First-principles data

crystal	case	functional	remark	Fermi level, counted upwards from the conduction band minimum, at which the ion takes two electrons and parts into a neutral O vacancy and a distant ion (charge +1) [eV]
O-site Cl dopant in amorphous InGaZnO (In/Ga/Zn = 1/3/2)	original local environment of the O site: 2 Ga at 1.84 and 2.01 Å, 2 Zn at 1.98 and 2.16 Å	r2SCAN	a learned potential made the glass; not checked against measurements; one site in one model; a lower form of another sort isn't counted	0.26
O-site F dopant in amorphous InGaZnO (In/Ga/Zn = 3/1/2)	at an O site with original In–O bond lengths of 2.07, 2.13 and 2.15 Å	r2SCAN	a learned potential made the glass; not checked against measurements; one site in one model; includes a lasting rearrangement of the glass	1.10
O-site F dopant in amorphous InGaZnO (In/Ga/Zn = 5/1/6)	in place of an O atom that was bonded to four Zn atoms at 1.91, 1.93, 1.94 and 1.98 Å	r2SCAN	a learned potential made the glass; not checked against measurements; one site in one model	0.73
Cl_O in low-density a-InGaZnO4 (4.75 g/cm³)	O site with Zn–O = 2.06 Å and In–O = 2.07, 2.09 Å before defect formation	r2SCAN	a learned potential made the glass; not checked against measurements; one site in one model; includes a lasting rearrangement of the glass	-0.18
O-site Cl in amorphous In-Zn mixed oxide ([In]:[Zn] = 5:1)	at an O site with original In–O bond lengths of 2.04, 2.11 and 2.15 Å	r2SCAN	a learned potential made the glass; not checked against measurements; one site in one model	1.03
O-site F in amorphous Ga-Zn mixed oxide ([Ga]:[Zn] = 2:1)	at an O site with original Ga–O bond lengths of 1.84, 1.86 and 1.89 Å	r2SCAN	a learned potential made the glass; not checked against measurements; one site in one model; a lower form exists	0.41
O-site Cl in amorphous In-Zn mixed oxide ([In]:[Zn] = 1:3)	O site, pre-defect nearest-neighbor distances 2.08 Å (In), 2.11 Å (In), 2.15 Å (Zn), 2.35 Å (In)	DD-PBE0	a learned potential made the glass; not checked against measurements; one site in one model; includes a lasting rearrangement of the glass	0.05
O-site F dopant in amorphous InGaZnO (In/Ga/Zn = 2/1/2)	original local environment of the O site: 1 Ga at 1.94 Å, 2 Zn at 1.98 and 1.99 Å, 1 In at 2.22 Å	HSE06 (relaxed in HSE06)	a learned potential made the glass; not checked against measurements; one site in one model	0.93
O-site F dopant in amorphous InGaZnO (In/Ga/Zn = 1/4/1)	on a host O site, original nearest neighbours Ga (1.87 Å), Ga (2.10 Å) and In (2.18 Å)	r2SCAN	a learned potential made the glass; not checked against measurements; one site in one model	1.11
O-site Cl dopant in amorphous InGaZnO (In/Ga/Zn = 3/2/1)	O site with Ga–O = 1.84 Å and In–O = 2.08, 2.11 Å before defect formation	DD-PBE0	a learned potential made the glass; not checked against measurements; one site in one model; a lower form exists; it settled at another place or with other bonds; includes a lasting rearrangement of the glass	0.55
O-site F dopant in amorphous InGaZnO (In/Ga/Zn = 1/1/2)	fourfold O site in the pristine host, with Zn at 1.97 Å and In at 2.12, 2.17 and 2.30 Å	HISS	a learned potential made the glass; not checked against measurements; one site in one model	-0.05
F on O's site in amorphous In-Ga-Zn oxide (In:Ga:Zn = 3:1:1)	at an O site originally bonded to Ga at 2.00 Å, In at 2.19 Å, In at 2.32 Å, In at 2.34 Å	HSE06	a learned potential made the glass; not checked against measurements; one site in one model	1.42
O-site F in amorphous In-Ga mixed oxide ([In]:[Ga] = 3:1)	on a host O site, original nearest neighbours Ga (1.84 Å), Ga (1.88 Å) and In (2.18 Å)	HISS	a learned potential made the glass; not checked against measurements; one site in one model	0.57
O-site F in amorphous Ga-Zn mixed oxide ([Ga]:[Zn] = 5:1)	at an O site with original Ga–O bond lengths of 1.84, 1.92 and 1.96 Å	r2SCAN	a learned potential made the glass; not checked against measurements; one site in one model	0.45
O-site F dopant in amorphous InGaZnO (In/Ga/Zn = 10/1/1)	at an O site with original In–O bond lengths of 2.09, 2.15 and 2.18 Å	HISS	a learned potential made the glass; not checked against measurements; one site in one model	0.69
O-site F in amorphous In-Zn mixed oxide ([In]:[Zn] = 1:5)	at an O site with original Zn–O bonds of 1.98 and 2.01 Å and In–O bonds of 2.16 and 2.23 Å	HSE06	a learned potential made the glass; not checked against measurements; one site in one model	0.62